When CsCl-type NiMn (-0.5% (001) biaxial strain) is calculated with MEAM (force field), the strain energy is -0.868 meV atom⁻¹ and the average in-plane normal stress (+ tensile, − compressive) is 2.704 GPa.
We ran PET-OMAD-S (machine-learned potential) on SrLaCuS3 (Cmcm) (+0.8% [010] uniaxial strain) and found that its strain energy is 0.184 meV atom⁻¹ and its uniaxial stress σ (positive in tension) is 0.322 GPa.
When NaCl-type tin selenide (+1.5% (111) biaxial strain) is calculated with r2SCAN meta-GGA, the strain energy is 2.610 meV atom⁻¹ and the average in-plane normal stress (+ tensile, − compressive) is 1.143 GPa.
We ran CHGNet 0.3.0 (machine-learned potential) on SrNiCoSn2 (P4/nmm) (-1% (001) biaxial strain) and found that its strain energy is 1.101 meV atom⁻¹ and its average in-plane normal stress (+ tensile, − compressive) is -0.807 GPa.
When Ti3Mo5 (P4/mmm) (+2.4% (110) biaxial strain) is calculated with DFT (PBEsol) (remark: doubtful), the strain energy is 13.73 meV atom⁻¹.
When Pd6NiBi (P4/mmm) (-2% [001] uniaxial strain) is calculated with DFT-LDA, the strain energy is 0.476 meV atom⁻¹ and the uniaxial stress σ (positive in tension) is -0.904 GPa.
We ran DFT (PBEsol) on V2MoSn (Ama2) (+0.75% (010) biaxial strain) and found that its strain energy is 1.543 meV atom⁻¹ and its average in-plane normal stress (+ tensile, − compressive) is 2.257 GPa.
When CrIr3 (P6_3/mmc) (under uniaxial strain of +2.25% in the [0001] direction, other dimensions fixed) is calculated with SevenNet-l3i5 (machine-learned potential), the strain energy is 10.13 meV atom⁻¹ and the uniaxial stress σ (positive in tension) is 10.21 GPa.
We ran MACE-MPA-0 (machine-learned potential) on Ba4TiRuO8 (Cmmm) (-0.5% [010] uniaxial strain) and found that its strain energy is 0.166 meV atom⁻¹ and its uniaxial stress σ (positive in tension) is -0.662 GPa.
When Sn7S6Se (R-3) (+0.75% (11-20) biaxial strain) is calculated with r2SCAN meta-GGA, the strain energy is 0.738 meV atom⁻¹ and the average in-plane normal stress (+ tensile, − compressive) is 0.660 GPa.
We ran MACE-MPA-0 (machine-learned potential) on Sn2Si4C3Ge3 (Pmm2) (+2% (010) biaxial strain) and found that its strain energy is 6.914 meV atom⁻¹ and its average in-plane normal stress (+ tensile, − compressive) is 3.113 GPa.
We ran r2SCAN+rVV10 on Sn3Ge12Si (R3m) (+1.6% (0001) biaxial strain) (remark: doubtful) and found that its strain energy is 5.699 meV atom⁻¹.